DFT results

r2SCAN+rVV10 predicts that C12H16CdN2S8 (C2/m) (-1.6% biaxial strain in the (010) plane) (remark: doubtful) has a harmonic average of the effective mass of holes over crystal directions of 2.857 m0.